We ran r2SCAN+rVV10//rev-vdW-DF2 on iodine transfer from cyclo[C(CH2CH3)(SiI)CHCHCHCH]* to the Ni/Si-terminated NiSi(010) surface (axes b < a < c), giving cyclo[C(CH2CH3)(Si)CHCHCHCH]* + I* (remark: not checked against measurements) and found that its reaction energy at infinite separation of the adsorbed species is -0.15 eV. We ran RPBE//rev-vdW-DF2 on an adlayer of CH3O on the Al-terminated (10-11) surface of Ni2Al3 (in-plane cell area 1.21 nm²) (remark: not checked against measurements; the surface itself rearranges) and found that its mean energy of formation per adspecies at a surface density of 8.3 nm⁻², relative to CH4(g), H2O(g) and H2(g) is 0.43 eV, its mean energy of formation per adspecies at a surface density of 9.1 nm⁻², relative to CH4(g), H2O(g) and H2(g) is 0.55 eV and its mean energy of formation per adspecies at a surface density of 10.8 nm⁻², relative to CH4(g), H2O(g) and H2(g) is 0.81 eV. We ran HSE06 on r2SCAN geometries on an O atom (bonded to 2 In, 1 Ga and 1 Zn; 2.85 Å from the defect) at an O vacancy with one H 2.7 Å away (charge -1; as H on metal; the missing O was bonded to 1 In and 3 Zn; the metals nearest to the vacant site are Zn at 1.6 Å, Zn at 1.8 Å, In at 2.0 Å, Zn at 2.2 Å and Zn at 3.1 Å) in amorphous mixed oxide of indium, gallium and zinc in the atomic proportions 5:1:6 (remark: such values missed their lab check; a learned potential made the glass; it may ionize in a larger cell; metals trap two of the electrons, and in HSE06 such forms are almost never as stable as charge +1) and found that its ¹⁷O quadrupole coupling C_Q (eQV_zz/h) is 1.76 MHz. When SiH2Cl2(ads) → SiH2Cl(ads) + Cl(ads) on Si-terminated CoSi2(111), iPr-dad-precovered at 0.7 nm⁻² (1.49 nm² cell, iPr-dad: 1,4-diisopropyl-1,4-diazabutadiene) is calculated with harmonic transition-state theory on r2SCAN+rVV10//rev-vdW-DF2 (remark: the same calculation in rev-vdW-DF2 missed its lab check on clean surfaces' barriers), the base-10 logarithm of the forward reaction rate constant in s⁻¹ at 200 °C is 5.1, the base-10 logarithm of the forward reaction rate constant in s⁻¹ at 300 °C is 6.3, the base-10 logarithm of the forward reaction rate constant in s⁻¹ at 400 °C is 7.1, the log10 of the site-normalized backward rate constant in s⁻¹ at unit coverages, 300 °C is -2.6 and the base-10 logarithm of the reaction probability per incident gas molecule at 300 °C, if not blocked by the layer is -5.9. When the band of the torsion of OH bonded to Zr (one mode per cell) at the reacting site after the step Zr-O-H* + HfCl4 → Zr-O-HfCl3* + HCl (earlier: ZrCl4 binds at O-H and loses Cl as HCl, then H2O replaces the grafted group's Cl with OH, releasing HCl (three times)) on hydroxylated (101) face of α-cristobalite SiO2 with 4.9 OH nm⁻² present as single silanols (in-plane cell area of 1.6 nm²) is calculated with r2SCAN+rVV10 (remark: such values missed their lab check in r2SCAN+rVV10; the product may have lower forms; less sure, as it couples to atoms that were held), the ν̃_harm is 368 cm^-1 and the ω_harm (D in place of H) is 294 cm^-1. We ran binary-encounter-Bethe (BEB) theory on Hartree-Fock orbitals with an ωB97M-V threshold on gaseous GaClBr (name: bromochlorogallium) (remark: this method missed its lab check) and found that its peak total electron-impact ionisation cross-section is 9.91 Å². When ruthenium at an interstitial site in 2H-MoTe2 in P6_3/mmc is calculated with r2SCAN+rVV10 with HSE06 band edges (remark: a lower state may be missing; a charge may not be stable), the zero-phonon line for electron capture in charge state +1 is 0.63 eV, the relaxation energy for electron capture in charge state +1 is 0.09 eV, the ⟨ħω⟩ (e⁻ capture, initial q = +1) is 20 meV, the lower bound on the electron–phonon coupling strength (Huang–Rhys S) for electron capture at defect charge +1 is 4.6, the classical barrier for nonradiative electron capture in the +1 charge state is 0.78 eV and the PL band width W(300 K) for electron capture by the +1 state is 0.17 eV. When the gas-phase abstraction ScCp2Cl + SiH3 → ScCp2 + SiH3Cl is calculated with PW6B95-D3(BJ)//ωB97X-D3(BJ) (remark: the same calculation in ωB97M-V missed its lab check on transition metals' reaction enthalpies), the Δ_rH(298 K) is 30.1 kJ mol⁻¹. We ran r²SCAN on Si_P at the P core of the 90° Shockley partial dislocation in InP in F-43m (Burgers vector 1/6⟨112⟩, line along ⟨110⟩, glide plane (111), core structure: glide set, with the double-period reconstruction, one defect per 16.7 Å of line) (remark: not checked against measurements) and found that its ε(0/-1) − E_VBM in the bulk is 0.08 eV. We ran HSE06-D3(BJ)//r2SCAN+rVV10 on the reaction PH3(g) + Cl* → PH2* + HCl(g) (exchange with a surface group; the molecule's H atom bonds to the surface group's Cl atom, and the rest of the molecule stays on the surface) at a surface Ga atom at the trench's edge on otherwise adsorbate-free β2(2×4) GaAs(001) (neighbouring As site occupied by H, cell area 2.55 nm²) (remark: not checked against measurements; a higher saddle may lie on the way; the barrier may be largely the molecule's release from another site; the path ends above the lowest product, and the step's own rise may be far lower) and found that its overall activation energy, largest rise from any state to a later one, with desorption included is 2.32 eV. We ran B2GP-PLYP-D3(BJ)//ωB97X-D3(BJ) on the gas-phase dissociation Ti(NMe2)3(O2CH) → Ti(NMe2)2(O2CH) + NMe2 (remark: not checked against measurements) and found that its D_0 is 3.22 eV. When a-C:H (36% H) containing one added Rh atom (0 charge state, average over supercells) is calculated with r²SCAN (remark: the glass is a bond-switching model), the Bader charge on the rhodium (Rh) atom at the migration transition state is 0.29 e, the net spin moment at the migration saddle point is 1 Bohr magnetons, the shortest interatomic distance to Rh at the migration transition state is 1.70 Å and the strain energy of the amorphous host at the migration saddle point is 1.48 eV. When a scandium-for-gallium substitution next to the gallium vacancy in wurtzite GaN (charge 0, spin 3/2, about Cs symmetry, nucleus: Ga with 4 N at 1.93 to 1.95 Å, 1.93 Å from the atom with the most spin, mean of 2 alike) is calculated with HSE (remark: the isotropic part lacks core polarization), the gallium-69 hyperfine parameter along the principal axis of weakest coupling is -32.9 MHz, the intermediate-magnitude principal value of the ⁶⁹Ga hyperfine tensor is -33.4 MHz and the largest-magnitude principal value of the ⁶⁹Ga hyperfine tensor is -33.9 MHz. When palladium at an interstitial site in B4 OZn (in the lowest-lying minimum on its diffusion path) is calculated with HSE (remark: a rival form or path lies close; not checked against measurements), the relaxation volume in charge state +1 with the Fermi level at the valence band maximum is 19.2 Å^3 and the defect relaxation volume in charge state +1 at E_F = E_CBM is 21.8 Å^3. When gaseous Li(allyl) (name: (allyl)lithium) is calculated with binary-encounter-Bethe (BEB) theory on G0W0 levels//ωB97X-D3(BJ) (remark: not checked against measurements), the total electron-impact ionization cross section at 8 eV is 0.396 Å², the total electron-impact ionization cross section at 10 eV is 1.10 Å², the total electron-impact ionization cross section at 12 eV is 1.83 Å², the total electron-impact ionization cross section at 15 eV is 3.31 Å², the total electron-impact ionization cross section at 20 eV is 5.72 Å² and the total electron-impact ionization cross section at 30 eV is 8.85 Å². When I trapped at a vacancy of Ta in TaN in P-62m (the lowest of the inequivalent Ta sites, I next to 3 N and 1 Ta) is calculated with r²SCAN, the energy quantum of the softest of the three localised iodine vibrations with the host held fixed is 15 meV, the second-lowest of the three local vibrational mode energies of I (host atoms fixed) is 17 meV and the highest I vibrational frequency ħω in the rigid-lattice approximation is 17 meV.